Simulation summary

Q: What does r²SCAN give for the boron–manganese complex (B(Ga)–Mn(Ga)) in GaN (gallium(III) nitride) (charge +1, C1 symmetry, local vibrational mode: the 9th highest of 10, in a phonon gap) (remark: its lab check passed, but had no case like this)?
A: The isotope shift of the harmonic wavenumber (¹⁰B in place of ¹¹B at the defect's B) is 3.5 cm-1 and the isotope shift of the harmonic wavenumber (¹⁵N in place of ¹⁴N at an N 1.67 Å from the defect's B) is -5.6 cm-1.